ordered Hf0.5Ti0.5O2 (space group P2_1/m, No. 11), +1.2% [010] uniaxial strain by SevenNet-l3i5+D3(BJ) (machine-learned potential) → V/N 11 Å³/atom